Calculations on Ba1 Cl2 F2 Pb1 (space group P4mm) with DFT-HSE06 yield a theoretical smallest valence-to-conduction band separation at the same k-point of 5.27 eV, a theoretical E_g^SOC of 4.68 eV, a ρ of 5.68 g/cc and a decomposition energy (negative if stable) of 12 meV atom⁻¹.